{"formula": "surface reaction SiF3CH3_ads → SiF2CH3_ads + F_ads on single-crystal Mo(110)", "xc": "harmonic transition-state theory on RPBE//rev-vdW-DF2", "remark": "DFT didn't follow the whole path", "log10 of the backward rate constant in site⁻¹ s⁻¹ at 300 °C and unit coverages": 3.1, "log10 of the reactive sticking probability at 300 °C": -12.5}
{"formula": "InGaZnO4 in a low-density amorphous state at 4.75 g/cm³", "case": "In atom (bonded to 5 O; to 6 O without the defect; 2.57 Å from the defect) at an O vacancy (charge 0; the missing O was bonded to 2 In, 1 Ga and 1 Zn; nearest metals Zn at 1.8 Å, Ga at 1.9 Å, In at 2.6 Å, In at 2.6 Å and Ga at 3.3 Å)", "xc": "HSE06 on r2SCAN geometries", "remark": "such values missed their lab check, which had only other elements; a learned potential made the glass", "¹¹⁵In quadrupole coupling C_Q (eQV_zz/h) [MHz]": 264}
{"formula": "a-In–Ga–Zn–O with cation ratio In:Ga:Zn = 1:3:2", "case": "O atom (bonded to 1 Ga and 2 Zn; 3.65 Å from the defect) at interstitial H (charge +1; as a hydroxyl; nearest metals Zn at 2.4 Å, Zn at 2.5 Å, In at 2.6 Å, Ga at 2.6 Å and In at 2.7 Å)", "xc": "r²SCAN", "remark": "such values missed their lab check; a learned potential made the glass", "¹⁷O quadrupole coupling constant (C_Q) [MHz]": 3.74, "electric-field-gradient (EFG) asymmetry η": 0.72}
{"formula": "gas-phase ion-pair formation e⁻ + FeCp(SiH3)(CO) → Fe(SiH3)(CO)⁺ + Cp⁻ + e⁻", "xc": "B2GP-PLYP-D3(BJ)//ωB97X-D3(BJ)", "remark": "not checked against measurements; spin-contaminated; a ground state's spin is unsure", "thermodynamic threshold energy at 0 K [eV]": 9.30}
{"formula": "the gas-phase reaction Mo(OEt)5 → Mo(OH)(OEt)4 + C2H4", "xc": "r2SCAN-D4//PBE0-D3(BJ)", "remark": "not checked against measurements", "ΔH_rxn at 298 K [kJ mol⁻¹]": 67.4}
{"formula": "Si(100)-(2×1), with one OH and one H on each dimer, and every OH on the same side of the row", "case": "surface Si atom (bonded to H and 2 Si, and to C of the adsorbate; 1.4 Å below the adsorbate-free surface's top heavy atom) beside reacted acetylacetone (enol) (inserted into a surface Si-Si bond), coverage 0.85 per nm²", "xc": "r2SCAN ΔSCF on r2SCAN+rVV10 geometries", "remark": "other products may be lower", "Si 2p3/2 binding energy (referenced to the vacuum level of the adsorbate-free surface, calibrated to one measured line) [eV]": 104.02, "binding energy offset of the silicon 2p3/2 photoemission peak from the substrate's own peak [eV]": 0.45, "Si 2p3/2 XPS shift due to initial-state effects, measured from the substrate's own peak [eV]": 0.03, "core-hole screening contribution to the Si 2p3/2 BE shift relative to the substrate signal [eV]": 0.42}
{"formula": "(111) face of germanium capped with hydrogen atoms", "case": "reaction SiH2Cl2(g) + H* → SiHCl2* + H2(g) (exchange with a surface group; the two bonds swap partners) at a surface Ge atom, 1.25 nm² slab cell", "xc": "ωB97M-V//r2SCAN+rVV10", "remark": "not checked against measurements", "activation barrier relative to the adsorbed state [eV]": 2.58, "apparent barrier referenced to separated reactants [eV]": 2.30, "reverse activation barrier measured from the adsorbed final state [eV]": 2.72, "overall energy barrier including desorption (largest rise from any state to a later one) [eV]": 2.58}
{"formula": "α-cristobalite SiO2(101) surface with 4.9 single silanol groups per nm²", "case": "band of the umbrella of CH3 bonded to O (3 modes per cell) at the reacting site after the step O-H* + Hf(OMe)4 → O-Hf(OMe)3* + MeOH, lateral cell size 1.6 nm²", "xc": "GGA-PBEsol", "remark": "such values missed their lab check in r2SCAN+rVV10; the product may have lower forms", "intensity-weighted average harmonic wavenumber [1/cm]": 1408}
{"formula": "perovskite SrZrO3 with 4 Ca for Sr in 8 formula units", "case": "one quasi-random cell, stress-free, space group Pm, pseudocubic axes a ≤ b ≤ c, single domain at 0 K and fixed strain", "xc": "DFT-LDA", "remark": "the same calculation in r2SCAN+rVV10 missed its lab check; the perovskite cell's tilts and polarity may come from its cation order; the cell is polar, so this may be a frozen ferroelectric's response", "mean zero-frequency dielectric permittivity ε(0)": 35.3, "zero-frequency relative permittivity along a": 44.6, "static permittivity in the b direction": 33.1, "static k value in the c direction": 28.1}
{"formula": "gaseous SiMe3(O2CH)", "xc": "PBE0-D3(BJ)", "d_Si-C (central atom-ligand bond) [Å]": 1.858, "min. d(Si-O) (central atom–ligand) [Å]": 1.715, "longest Si–O distance from central atom to ligand [Å]": 2.983, "central Si atomic charge from intrinsic atomic orbitals [e]": 1.37, "central-atom Si charge from Bader charge analysis [e]": 2.94}
{"formula": "isolated Mo adatom on Co(0001) with 25% Pb in the top layer", "xc": "r2SCAN+rVV10", "remark": "not checked against measurements; the adatom is metastable, as it's lower once it enters or rearranges the surface; the added element's arrangement is assumed", "adatom migration barrier for hopping in the most favourable direction [eV]": 0.965, "E_a for exchange with a surface atom [eV]": 1.183}
{"formula": "the gas-phase ion-pair formation e⁻ + WCl2Br3 → WCl2Br2⁺ + Br⁻ + e⁻", "xc": "B2GP-PLYP-D3(BJ)//ωB97X-D3(BJ)", "remark": "not checked against measurements", "thermodynamic threshold energy at 0 K [eV]": 6.82}
{"formula": "amorphous oxide of In and Zn in the atomic ratio 1:3", "case": "Zn atom (bonded to 4 O; 3.94 Å from the defect) at an O vacancy holding two H (charge +2; as one H on metal and a hydroxyl; the missing O was bonded to 3 In and 1 Zn; nearest metals Zn at 2.1 Å, In at 2.1 Å, In at 2.2 Å, In at 2.7 Å and Zn at 2.8 Å)", "xc": "r²SCAN", "remark": "not checked against measurements; a learned potential made the glass; without the cell's charged background, about 0.2 eV higher per unit of positive charge; with the core hole its sign may differ", "initial-state Zn 1s core-level shift (CLS) from the mean Zn binding energy in the defect-free film [eV]": 0.07, "Zn 1s BE shift (initial state only, same atom, defective minus pristine) [eV]": 0.00}
{"formula": "gaseous ZrCl2(NEtMe)", "case": "name: dichloro(ethylmethylamido)zirconium", "xc": "PBE0-D3(BJ)//ωB97X-D3(BJ)", "remark": "not checked against measurements", "IP_vert [eV]": 6.86, "adiabatic ionization energy (rearranged cation) [eV]": 6.54, "E(neutral) − E(anion) with both at the neutral equilibrium geometry [eV]": 0.59, "adiabatic electron affinity E_ea [eV]": 0.66, "E(neutral) − E(anion) at the anion's equilibrium geometry [eV]": 0.72}
{"formula": "alumina (Al2O3)", "sg": "R-3c", "case": "corundum structure, uniaxial tension along [2-1-13], all other stress components relaxed", "xc": "r²SCAN", "volumetric strain at a tensile strain of 10.6% [%]": 6.6, "volumetric strain at a tensile strain of 11.2% [%]": 7.0, "volumetric strain at a tensile strain of 12.5% [%]": 7.9}
{"formula": "amorphous In2O3", "case": "In atom (bonded to 4 O; to 5 O without the defect; 3.67 Å from the defect) at an O vacancy holding one H (charge +1; as H on metal; the missing O was bonded to 4 In; nearest metals In at 2.0 Å, In at 2.5 Å, In at 2.6 Å, In at 3.0 Å and In at 3.7 Å)", "xc": "r²SCAN", "remark": "such values missed their lab check, which had only other elements; a learned potential made the glass", "¹¹⁵In quadrupole coupling C_Q (eQV_zz/h) [MHz]": 216, "electric-field-gradient (EFG) asymmetry η": 0.79}
{"formula": "beta-gallium oxide", "case": "Cu_{Ga} defect, defect density 1e20 cm⁻³, oct. Ga site, charge state 0, 2S = 2", "xc": "HSE06 (partly with r2SCAN force constants) + T-matrix and Boltzmann transport", "remark": "the same calculation in r2SCAN missed its lab check; leaves out scattering by the defect's spin or reorientation; the longest shear waves are probably too slow", "average inverse phonon lifetime due to defects at 1 THz [ns⁻¹]": 0.056}
{"formula": "W(110) slab, initially bare, with O surface coverage of 4.7 atoms per square nanometre", "case": "reaction H2O(g) → O(surface) + H2(g), lateral cell area of 0.85 nm²", "xc": "RPBE//r2SCAN+rVV10", "remark": "r2SCAN+rVV10 missed its lab check", "mean energy change of the reaction on going from zero to this coverage [eV]": -1.48}
{"formula": "the gas-phase reaction [Ge(NEtMe)2]2 → 2 Ge(NEtMe)2", "xc": "r2SCAN-D4//PBE0-D3(BJ)", "remark": "not checked against measurements", "dissociation enthalpy at 298 K [kJ mol⁻¹]": 67.1}
{"formula": "an adlayer of atomic I on Al/Rh-terminated RhAl(110)", "case": "1.01 nm² cell", "xc": "rev-vdW-DF2", "work function Φ at 6.9 nm⁻² [eV]": 5.21, "average QTAIM (Bader) charge per adsorbate at 6.9 nm⁻² [e]": -0.39, "work function Φ at 7.9 nm⁻² [eV]": 4.93, "average QTAIM (Bader) charge per adsorbate at 7.9 nm⁻² [e]": -0.40}
{"formula": "gas-phase dissociative electron attachment e⁻ + Et2S2 → CH3CH2SSCH2CH2 + H⁻", "case": "parent molecule: diethyl disulfide", "xc": "r2SCAN-D4//ωB97X-D3(BJ)", "remark": "not checked against measurements", "thermodynamic threshold energy at 0 K [eV]": 3.34}
{"formula": "MoBr(a) → Mo(a) + Br(a) dissociation step on the Si-terminated (112) facet of tetragonal MoSi2", "xc": "rev-vdW-DF2", "remark": "this method puts whole depositions too far uphill", "ΔE of reaction with adsorbates at infinite separation [eV]": 0.69}
{"formula": "bare Rh(111)", "case": "surface Rh atom (bonded to H and 9 Rh; level with the adsorbate-free surface's top heavy atom; one of 2 alike) beside reacted B2H6 (split into B2H5 (on Rh) and H (on Rh)), coverage 1.01 per nm²", "xc": "r2SCAN ΔSCF on r2SCAN+rVV10 geometries", "remark": "its lab check passed, but had no case like this; other products may be lower", "rhodium 3d5/2 electron binding energy below the Fermi level after calibration against a single experimental peak [eV]": 306.80, "binding energy offset of the rhodium 3d5/2 photoemission peak from the substrate's own peak [eV]": -0.42, "Rh 3d5/2 XPS shift due to initial-state effects, measured from the substrate's own peak [eV]": -0.48, "core-hole screening contribution to the Rh 3d5/2 BE shift relative to the substrate signal [eV]": 0.06}
{"formula": "isolated neutral F–Hg diatomic system", "case": "collision: head-on, energy: CM frame, electronic state: lowest found", "xc": "scalar-relativistic LDA", "remark": "not checked against measurements", "minimum approach distance at an energy of 1000 eV [Å]": 0.515, "minimum approach distance at an energy of 3000 eV [Å]": 0.3499}